PET-MAD-S 1.6 (machine-learned potential) predicts that Li$_{2}$Al$_{2}$SeTe$_{3}$ in C2 has a Voigt–Reuss–Hill shear modulus of 15.48 GPa, a VRH Young's modulus of 39.77 GPa, a maximum zone-centre vibrational frequency of the computational cell of 355.2 cm^-1, an isotropic Poisson ratio (VRH) of 0.284, an aggregate compressional wave velocity V$_{P}$ of 3.634 km s⁻¹ and a transverse acoustic velocity v$_{T}$ in polycrystalline form of 1.995 km s⁻¹. SevenNet-0+D3(BJ) (machine-learned potential) gives W4Se3S3Te2 in P1 a Voigt–Reuss–Hill shear modulus of 12.61 GPa, a VRH Young's modulus of 34.85 GPa, a maximum zone-centre vibrational frequency of the computational cell of 364.3 cm^-1, a mixing energy relative to W$_{2}$S$_{3}$Te and W$_{2}$Se$_{3}$Te in the Cm structure of 3.657 meV per atom and an isotropic Poisson ratio (VRH) of 0.382. PET-OMat-S (machine-learned potential) gives Al4P3As in I-42m a Voigt–Reuss–Hill shear modulus of 45.07 GPa, a VRH Young's modulus of 113.5 GPa, an elastic stiffness coefficient c$_{11}$ of 120.2 GPa, an elastic stiffness coefficient c$_{12}$ of 57.72 GPa, an elastic stiffness coefficient c$_{13}$ of 57.99 GPa and an elastic stiffness coefficient c$_{33}$ of 119.6 GPa. MACE-MPA-0 (machine-learned potential) predicts that Y$_{2}$PtNi in P4/mmm has a Voigt–Reuss–Hill shear modulus of 29.41 GPa, a VRH Young's modulus of 79.50 GPa, an elastic stiffness coefficient c$_{11}$ of 136.5 GPa, an elastic stiffness coefficient c$_{12}$ of 65.33 GPa, an elastic stiffness coefficient c$_{13}$ of 66.39 GPa and an elastic stiffness coefficient c$_{33}$ of 135.3 GPa. PET-OMAD-S (machine-learned potential) gives B$_{5}$N$_{3}$PAs in Imm2 a Voigt–Reuss–Hill shear modulus of 173.9 GPa, a VRH Young's modulus of 422.4 GPa, an isotropic Poisson ratio (VRH) of 0.214, a Vickers hardness H$_{V}$ from an empirical formula of 26.27 GPa, an aggregate compressional wave velocity V$_{P}$ of 10.85 km s⁻¹ and a transverse acoustic velocity v$_{T}$ in polycrystalline form of 6.541 km s⁻¹. PET-OMAD-S (machine-learned potential) predicts that CuHg$_{2}$GaSe$_{3}$S in P1 has a Voigt–Reuss–Hill shear modulus of 19.47 GPa, a VRH Young's modulus of 52.68 GPa, a maximum zone-centre vibrational frequency of the computational cell of 317.1 cm^-1, a mixing energy relative to CuHg$_{2}$GaSe$_{4}$ and CuHg$_{2}$GaS$_{4}$ in the I-4 structure of 1.960 meV per atom, an isotropic Poisson ratio (VRH) of 0.353 and an aggregate compressional wave velocity V$_{P}$ of 3.504 km s⁻¹. MACE-MPA-0 (machine-learned potential) predicts that Nb$_{4}$W$_{3}$Mo$_{2}$ in P-3m1 has a Voigt–Reuss–Hill shear modulus of 91.03 GPa, a VRH Young's modulus of 246.1 GPa, an elastic stiffness coefficient c$_{11}$ of 396.1 GPa, an elastic stiffness coefficient c$_{12}$ of 205.9 GPa, an elastic stiffness coefficient c$_{13}$ of 232.6 GPa and an elastic stiffness coefficient c$_{33}$ of 352.3 GPa. PET-OMat-S (machine-learned potential) predicts that LuSc$_{4}$ in I4/mmm has a Voigt–Reuss–Hill shear modulus of 21.47 GPa, a VRH Young's modulus of 55.86 GPa, a maximum zone-centre vibrational frequency of the computational cell of 194.3 cm^-1, an isotropic Poisson ratio (VRH) of 0.301, an aggregate compressional wave velocity V$_{P}$ of 4.046 km s⁻¹ and a transverse acoustic velocity v$_{T}$ in polycrystalline form of 2.159 km s⁻¹. PET-OMat-S (machine-learned potential) gives sodium antimonite in C2/c a Voigt–Reuss–Hill shear modulus of 17.69 GPa, a VRH Young's modulus of 45.07 GPa, an isotropic Poisson ratio (VRH) of 0.274, an aggregate compressional wave velocity V$_{P}$ of 3.524 km s⁻¹, a transverse acoustic velocity v$_{T}$ in polycrystalline form of 1.966 km s⁻¹ and a Debye temperature from elastic constants of 258.4 K. SevenNet-l3i5 (machine-learned potential) gives Ti$_{6}$AlSb$_{2}$ in P-62m (remark: doubtful: it relaxed to a cell whose proportions differ from the given one's by over 8%) a Voigt–Reuss–Hill shear modulus of 22.67 GPa, a VRH Young's modulus of 63.85 GPa, an elastic stiffness coefficient c$_{11}$ of 144.1 GPa, an elastic stiffness coefficient c$_{12}$ of 120.9 GPa, an elastic stiffness coefficient c$_{13}$ of 104.4 GPa and an elastic stiffness coefficient c$_{33}$ of 118.2 GPa. PET-MAD-S 1.6+D3(BJ) (machine-learned potential) predicts that Sb4S2Te3Se in Pm has a Voigt–Reuss–Hill shear modulus of 17.03 GPa, a VRH Young's modulus of 42.00 GPa, a maximum zone-centre vibrational frequency of the computational cell of 218.4 cm^-1, a mixing energy relative to Sb$_{2}$STe$_{2}$ and Sb$_{2}$SSe$_{2}$ in the R-3m structure of 1.865 meV per atom and an isotropic Poisson ratio (VRH) of 0.233. SevenNet-l3i5 (machine-learned potential) predicts that monoclinic RbK2TlI4 in No. 10 has a Voigt–Reuss–Hill shear modulus of 3.08 GPa, a VRH Young's modulus of 8.42 GPa, an isotropic Poisson ratio (VRH) of 0.369, an aggregate compressional wave velocity V$_{P}$ of 1.969 km s⁻¹, a transverse acoustic velocity v$_{T}$ in polycrystalline form of 0.897 km s⁻¹ and a Debye temperature from elastic constants of 83.10 K. MACE-MPA-0 (machine-learned potential) predicts that AgInI$_{4}$ in I-4 has a Voigt–Reuss–Hill shear modulus of 2.55 GPa, a VRH Young's modulus of 6.48 GPa, an elastic stiffness coefficient c$_{11}$ of 6.68 GPa, an elastic stiffness coefficient c$_{12}$ of 2.04 GPa, an elastic stiffness coefficient c$_{13}$ of 5.47 GPa and an elastic stiffness coefficient c$_{33}$ of 9.75 GPa. Hartree-Fock gives LiScNiSi in F-43m a Voigt–Reuss–Hill shear modulus of 66.27 GPa, a VRH Young's modulus of 161.7 GPa, an elastic stiffness coefficient c$_{11}$ of 150.1 GPa, an elastic stiffness coefficient c$_{12}$ of 69.49 GPa, an elastic stiffness coefficient c$_{44}$ of 92.51 GPa and an isotropic Poisson ratio (VRH) of 0.220. PET-OMat-S (machine-learned potential) predicts that LaSc$_{2}$In$_{3}$Te$_{6}$ in Cm has a Voigt–Reuss–Hill shear modulus of 12.20 GPa, a VRH Young's modulus of 31.93 GPa, a maximum zone-centre vibrational frequency of the computational cell of 202.4 cm^-1, a mixing energy relative to ScInTe$_{2}$ and LaInTe$_{2}$ in the R3m structure of 11.20 meV per atom, an isotropic Poisson ratio (VRH) of 0.308 and an aggregate compressional wave velocity V$_{P}$ of 2.831 km s⁻¹. PBEsol predicts that CaMgGa$_{2}$ in Fm-3m has a Voigt–Reuss–Hill shear modulus of 25.52 GPa, a VRH Young's modulus of 64.68 GPa, an elastic stiffness coefficient c$_{11}$ of 72.94 GPa, an elastic stiffness coefficient c$_{12}$ of 32.96 GPa, an elastic stiffness coefficient c$_{44}$ of 30.06 GPa and an isotropic Poisson ratio (VRH) of 0.267. PET-OMAD-S (machine-learned potential) predicts that A15 Mo$_{3}$Ga has a Voigt–Reuss–Hill shear modulus of 122.3 GPa, a VRH Young's modulus of 311.8 GPa, an elastic stiffness coefficient c$_{11}$ of 444.1 GPa, an elastic stiffness coefficient c$_{12}$ of 124.2 GPa, an elastic stiffness coefficient c$_{44}$ of 102.1 GPa and an isotropic Poisson ratio (VRH) of 0.275. MACE-MPA-0 (machine-learned potential) gives La$_{2}$NiCu in Amm2 a Voigt–Reuss–Hill shear modulus of 13.65 GPa, a VRH Young's modulus of 37.18 GPa, an isotropic Poisson ratio (VRH) of 0.362, an aggregate compressional wave velocity V$_{P}$ of 3.027 km s⁻¹, a transverse acoustic velocity v$_{T}$ in polycrystalline form of 1.407 km s⁻¹ and a Debye temperature from elastic constants of 163.3 K. optB86b-vdW gives Pt$_{7}$Al in Fm-3m a Voigt–Reuss–Hill shear modulus of 69.09 GPa, a VRH Young's modulus of 190.0 GPa, an elastic stiffness coefficient c$_{11}$ of 325.1 GPa, an elastic stiffness coefficient c$_{12}$ of 216.7 GPa, an elastic stiffness coefficient c$_{44}$ of 81.26 GPa and an isotropic Poisson ratio (VRH) of 0.375. MACE-MPA-0 (machine-learned potential) gives HgMg$_{3}$S$_{2}$Te$_{2}$ in P3m1 a Voigt–Reuss–Hill shear modulus of 14.53 GPa, a VRH Young's modulus of 38.90 GPa, an elastic stiffness coefficient c$_{11}$ of 64.35 GPa, an elastic stiffness coefficient c$_{12}$ of 34.89 GPa, an elastic stiffness coefficient c$_{13}$ of 26.86 GPa and an elastic stiffness coefficient c$_{33}$ of 57.79 GPa. SevenNet-0 (machine-learned potential) predicts that Ca$_{2}$CdO$_{3}$ in Immm has a Voigt–Reuss–Hill shear modulus of 58.20 GPa, a VRH Young's modulus of 148.5 GPa, an isotropic Poisson ratio (VRH) of 0.276, an aggregate compressional wave velocity V$_{P}$ of 6.276 km s⁻¹, a transverse acoustic velocity v$_{T}$ in polycrystalline form of 3.493 km s⁻¹ and a Debye temperature from elastic constants of 481.0 K. PET-MAD-S 1.6 (machine-learned potential) predicts that SnCd3S2Se2 in R3m has a Voigt–Reuss–Hill shear modulus of 28.83 GPa, a VRH Young's modulus of 75.51 GPa, an elastic stiffness coefficient c$_{11}$ of 102.9 GPa, an elastic stiffness coefficient c$_{12}$ of 47.35 GPa, an elastic stiffness coefficient c$_{13}$ of 48.05 GPa and an elastic stiffness coefficient c$_{33}$ of 102.4 GPa. PET-OMAD-S (machine-learned potential) predicts that HgCu in P-6m2 has a Voigt–Reuss–Hill shear modulus of 18.08 GPa, a VRH Young's modulus of 51.20 GPa, an elastic stiffness coefficient c$_{11}$ of 105.6 GPa, an elastic stiffness coefficient c$_{12}$ of 89.94 GPa, an elastic stiffness coefficient c$_{13}$ of 101.8 GPa and an elastic stiffness coefficient c$_{33}$ of 157.3 GPa. PBEsol predicts that Cs$_{2}$LiAlCl$_{6}$ in Fm-3m has a Voigt–Reuss–Hill shear modulus of 13.05 GPa, a VRH Young's modulus of 33.40 GPa, an elastic stiffness coefficient c$_{11}$ of 35.16 GPa, an elastic stiffness coefficient c$_{12}$ of 20.39 GPa and an elastic stiffness coefficient c$_{44}$ of 19.09 GPa.